DFT results

compound, space group, theory, remark, alloy formation enthalpy from the Pm parent compounds Mo3ReS4Te4 and Ta3ReS4Te4 [meV/atom]
monoclinic MoReS4Ta2Te4, #6, SevenNet-0 (machine-learned potential), doubtful: it includes the strain energy of another functional's geometry, 0.795